Calculated properties

- barium gallium aluminum selenide BaGaAlSe4 (P4/nbm, no. 125): r2SCAN and r2SCAN+rVV10 static k value 8.6
- Ga8SbAs7 (F-43m, no. 216): DFT (r2SCAN) static k value 14.4
- chromium titanium oxide Cr2TiO8 (C2/c, no. 15): r2SCAN and r2SCAN+rVV10 static k value 12.0
- aluminum vanadium chloride Al2VCl8 (C2/c, no. 15): r2SCAN+U+rVV10 and HSE06 static k value 3.8
- YP3O9 (yttrium metaphosphate) (P2_1/m, no. 11): DFT (r2SCAN) static k value 5.6
- chromium zirconium oxide Cr2ZrO8 (P-3m1, no. 164): r2SCAN and r2SCAN+rVV10 (remark: has imaginary modes) static k value 17.1
- pseudowollastonite (calcium metasilicate) (C2/c, no. 15): DFT (r2SCAN) static k value 9.2; vs observed: CaSiO3 (wollastonite, P-1): static permittivity 6.2
- SrTiF6 (strontium hexafluorotitanate) (R-3, no. 148): DFT (r2SCAN) static k value 6.3